Calculated properties

When (001)-oriented polar orthorhombic ZrO2 (space group Pca2_1) between short-circuited (110)-oriented tungsten electrodes (8 cation planes thick, bcc W strained to fit the film, abrupt single-domain model, polarization counted from cubic fluorite) is calculated with PBEsol on r²SCAN+rVV10 geometries (remark: the same calculation in r2SCAN+rVV10 missed its lab check; includes any change in the interface's bonding), the n-type Schottky barrier for P away from the electrode relative to P toward it is -0.32 eV.

We ran rev-vdW-DF2 on H2O adsorbed on a silicon-terminated Mo3Si(110) slab precovered with 11.8 oxygen atoms per nm² (1.35 nm² cell) (remark: the surface itself rearranges; an adsorbed state may be short-lived; the layer has a lower arrangement that the search missed) and found that its net QTAIM charge on the adsorbate is -0.02 e, its adsorption-induced work function change is -0.50 eV and its maximum harmonic vibrational wavenumber of the adsorbate is 3612 1/cm.

When the reaction Si-N + CH3OH → Si-OCH3 + H-N of one molecule with one Si-N bond in SiOCN (amorphous, 11 at% H, model formula Si40O40N18C10H14) (at one 1.75 Å bond picked for a low product, with the attacked Si bonded to 2 O and 2 N, and the leaving N to 3 Si at angles of 125° and 126° to the bond) is calculated with PBE0-D3(BJ) on r²SCAN+rVV10 geometries (remark: not checked against measurements; the glass is a bond-switching model), the ΔE(free molecule + empty glass → pre-reaction complex) is -0.77 eV.

We ran DD-PBE0 on HSE06 geometries on an Ir substitutional on Zr in monoclinic zirconium oxide (charge +2, spin 3/2, about C1 symmetry, nucleus: O with 1 Ir at 1.94 Å and 3 Zr at 2.29 to 2.67 Å, 1.94 Å from the atom with the most spin) and found that its isotropic hyperfine interaction with the oxygen-17 nucleus is -6.06 MHz, its A_dip(¹⁷O) (A∥ = A_iso + 2A_dip) is 6.83 MHz, its e²qQ/h for ¹⁷O is -4.43 MHz and its net spin within the atom's Voronoi cell is 0.237 electrons.

We ran DD-r²SCAN + one-dimensional multiphonon theory with HSE06 coupling on an Al–Li defect pair (Al_Ga–Li_Ga) in gallium(III) nitride (net spin 1 μB at charge -1 and 0 μB at charge -2) (remark: such values missed their lab check badly, and real capture can be far faster) and found that its direct MPE electron capture cross section at 300 K (initial charge -1) is 2.6e-24 cm².

When an In atom (neighbours O at 2.03, 2.06, 2.12, 2.23 and 2.40 Å; nearest metal In at 3.27 Å; 2.74 Å from the defect) at interstitial H (charge +1; as a hydroxyl; nearest metals In at 2.5 Å, In at 2.6 Å, In at 2.7 Å, In at 2.8 Å and In at 3.2 Å) in amorphous In-Zn oxide (In:Zn = 5:1) is calculated with HSE06 on r²SCAN geometries (remark: such values missed their lab check, which had only other elements; a learned potential made the glass), the ¹¹⁵In C_Q is -342 MHz and the asymmetry ηQ of the quadrupole coupling tensor is 0.48.

We ran r²SCAN on HSE06 geometries on a Zr–vacancy defect pair (Zr_Hf–Va_O) in hafnium dioxide (Pca21, No. 29) (charge +1, spin 1/2, on the O site with 3 Hf at a mean 2.10 Å, about C1 symmetry, nucleus: O with 3 Hf at 2.05 to 2.14 Å, 3.2 Å from the atom with the most spin) (remark: the electron may be partly the host's own; in a test radical the isotropic part was over 25% off the all-electron value) and found that its isotropic hyperfine interaction with the oxygen-17 nucleus is -14.2 MHz and its A_dip(¹⁷O) (A∥ = A_iso + 2A_dip) is -4.17 MHz.

When P trapped at a vacancy of Hf in HfN (Fm-3m) (P next to 1 N, including the vacancy's formation, P taken from P2 gas, removed Hf referred to the pure element) is calculated with PBEsol on rescaled r²SCAN geometries (remark: not checked against measurements), the solution energy E_sol excluding zero-point energy is 4.52 eV and the E_sol incl. r2SCAN ZPE is 4.56 eV.

We ran CCSD(T)//ωB97X-D3(BJ) on the gas-phase dissociative electron attachment e⁻ + TeCl(NHtBu) → TeCl + NHtBu⁻ (remark: not checked against measurements) and found that its thermodynamic threshold energy at 0 K is 1.48 eV.

When an O atom (bonded to 1 In and 2 Ga at 1.86 to 2.09 Å) in a-InGaZnO (In:Ga:Zn = 1:3:6) (defect-free, quenched sample 7) is calculated with HSE06 on r²SCAN geometries (remark: such values missed their lab check; a learned potential made the glass), the oxygen-17 quadrupolar coupling C_Q is 5.94 MHz.

When the Al-S pair (Al on Mo's site and S on Mo's site) in Mo (Im-3m) (108-site supercell) is calculated with PBEsol on rescaled r²SCAN geometries (remark: not checked against measurements; may not be converged with the k-mesh; only an order of magnitude, with no vibrational entropy), the log₁₀ K_pair at 100 °C (dilute-limit equilibrium ratio of pair concentration to the product of isolated-solute concentrations, all per host atom) is 1.0 and the log₁₀ K_pair at 400 °C (dilute-limit equilibrium ratio of pair concentration to the product of isolated-solute concentrations, all per host atom) is 0.8.

We ran HSE on Cd on Sn's site in rutile SnO2 (P42/mnm) (charge -1, spin 1/2, about C2h symmetry, nucleus: Sn with 6 O at 2.04 to 2.07 Å, 2.04 Å from the atom with the most spin, mean of 2 alike) (remark: the isotropic part lacks core polarization) and found that its a_iso(¹¹⁹Sn) is 149 MHz and its A_dip(¹¹⁹Sn) (A∥ = A_iso + 2A_dip) is -2.28 MHz.

We ran r²SCAN-D4/SMD//B3LYP-D4 on hydrolysis of the Si–N bond in the silicon nitride cluster model SiF3-NHSiH3 by water in aqueous solution (2 further explicit waters, in pure water, an alternative to the lowest path found, associative path) (remark: this method missed its lab check; rough, as a constrained structure stands in for a saddle; ωB97M-V's Si-N barriers are far below those from measured etch rates) and found that its maximum Gibbs energy rise from the reactants or any minimum to a later transition state at 25 °C is 29.9 kJ/mol.

When a cluster of 2 zinc atoms on an octahedrally coordinated (1T) SnS2 monolayer (lowest form found, unreacted with the surface) is calculated with r²SCAN+rVV10 (remark: this method missed its lab check), the energy per atom relative to the bulk metal is 0.91 eV and the average binding energy per atom of the supported cluster, free-atom reference (positive = bound) is 0.78 eV.

We ran r²SCAN on W at the Σ27 (115)[1-10] symmetric tilt grain boundary in fcc Cu (substituting on the most compressed Cu site, one solute atom per 1.00 nm²) (remark: this method missed its lab check) and found that its impurity segregation energy with respect to the substitutional position in bulk Cu (negative = attractive) is 0.25 eV.

We ran r²SCAN ΔSCF on an O atom (neighbours Zn at 2.04 Å (which has 5 O), In at 2.10 Å (5 O), In at 2.18 Å (5 O), In at 2.28 Å (5 O); 2.36 Å from the defect) at an O vacancy (charge +2; the missing O was bonded to 4 In; nearest metals In at 2.3 Å, In at 2.4 Å, In at 2.5 Å, In at 2.6 Å and Ga at 3.5 Å) in a-InGaZnO (In:Ga:Zn = 3:1:2) (remark: not checked against measurements; a learned potential made the glass; without the cell's charged background, about 0.2 eV higher per unit of positive charge) and found that its O 1s binding energy relative to the average for oxygen in the defect-free film is 0.49 eV.

When TS3 (aqueous Si–O cleavage by HF2⁻, Si(OSiH3)(OH)2-OSiH3 cluster model of SiO2) (4 further explicit waters, etchant at 1 mol/L, associative path; at this point: Si-O breaks) is calculated with ωB97M-V/SMD//B3LYP-D4, the WBI(Si–O_leaving) is 0.21, the IAO-derived charge of the silicon center is 1.93 e and the q_IAO(leaving O) is -0.87 e.

When the etch step H(g) → H (on the site's neighbour Si), with the surface's Ge-Si parted (the first reaction of H• near the Ge-Si back bond of (*Si)2(*SiCl)GeCl) on chlorine-passivated Si0.5Ge0.5(100)-2×1 surface with a single Cl bonded to every dimer atom (near the site: one Si that starts bonded to Si at 2.34, Ge at 2.39, Ge at 2.40 and Ge at 2.40 Å, 1.22 nm² cell) is calculated with RPBE//r²SCAN+rVV10 (remark: not checked against measurements; one random arrangement of the alloy), the E_ads of the reactant (negative if bound) is 0.06 eV and the reaction energy ΔEr (product relative to isolated reactants) is -1.06 eV.

When a Hf–Zr defect pair (Hf_Al–Zr_Al) in α-aluminium oxide (R-3c, No. 167) (charge -1, spin 1/2, about C1 symmetry, nucleus: O with 3 Al at 1.83 to 2.12 Å and 1 Hf at 2.12 Å, 3.29 Å from the atom with the most spin) is calculated with DD-PBE0 on HSE06 geometries, the isotropic hyperfine interaction with the oxygen-17 nucleus is -5.73 MHz, the A_dip(¹⁷O) (A∥ = A_iso + 2A_dip) is -4.06 MHz, the e²qQ/h for ¹⁷O is 2.73 MHz and the net spin within the atom's Voronoi cell is 0.048 electrons.

When the aqueous cleavage of the Si-N bond of Si(OPO(OH)2)(OH)2-NHSiH3 (a cluster model of nitride in phosphoric acid) by H2PO4⁻ (3 further explicit waters, etchant at 1 mol/L, associative path) is calculated with LC-ωPBE-D3(BJ)/SMD//B3LYP-D4 (remark: this method missed its lab check), the G(reactant complex) − G(separated reactants) at 25 °C is -41.2 kJ/mol, the relative Gibbs energy of TS1 (Si-O formation, 25 °C, separated reactants taken as zero) is -5.6 kJ/mol, the ΔG of the adduct intermediate with respect to the separate reactants at 25 °C is -46.4 kJ/mol, the Gibbs energy of the Si–N cleavage transition state (TS2) at 25 °C measured from the reactants at infinite separation is -31.4 kJ/mol and the Gibbs free energy change from the separated reactants to the product complex at 25 °C is -76.1 kJ/mol.

When the reaction Ru(cymene)(tmm)* + O* → Ru(cyclo[C(C(CH3)2)CHCHC(CH3)CHCH])(tmm)* + OH* on Ru(0001) precovered with 7.5 O per nm² (1.59 nm² cell, cymene: p-cymene, tmm: trimethylenemethane) is calculated with RPBE//rev-vdW-DF2, the reaction barrier referenced to the separately adsorbed reactants is 0.78 eV.

When the etch step (*Ge)GeH2Cl + H(g) → *Ge• + GeH3Cl(g) (H• breaking the last Ge-Ge back bond) on H-terminated Ge(111) with one H per top-layer Ge atom (1.25 nm² cell) is calculated with HSE06-D3(BJ)//r²SCAN+rVV10 (remark: not checked against measurements), the reactant adsorption energy before reaction (negative means binding) is -0.01 eV, the ΔE (separated reactants → separated products) is -0.71 eV, the reaction energy to the adsorbed products, referenced to the separated reactants, excluding desorption is -1.11 eV and the E_des of the gaseous product is 0.40 eV.

When the reaction OH* + aniline → NHPh* + H2O (surface group's replacement) on a-InGaZnO4 surface with an areal OH density of 6.9 × 10¹⁴ cm⁻² (1.16 nm² cell) is calculated with r²SCAN+rVV10 (remark: not checked against measurements; one patch of a glass that a learned potential made; other bonds change too), the reaction energy with reactants and products at infinite separation is 0.23 eV and the gaseous product desorption energy is 1.12 eV.

When Al on Ti's site next to F on O's site in tetragonal SrTiO3 (I4/mcm) (charge 0, on the O site with 2 Ti at 1.96 Å and 4 Sr at 2.76 Å) is calculated with r²SCAN (remark: such values missed their lab check, which had only other elements), the mean Sr 3d BE shift vs. defect-free bulk in the initial-state approximation (2 atoms 3.0 Å from the defect centre, lower-valued of 2 groups at this distance) is 0.01 eV, the mean Sr 3d BE shift vs. defect-free bulk in the initial-state approximation (2 atoms 3.0 Å from the defect centre, higher-valued of 2 groups at this distance) is 0.07 eV and the initial-state Ti 2p core-level binding energy shift relative to the pristine crystal for an atom 3.2 Å from the defect center is -0.20 eV.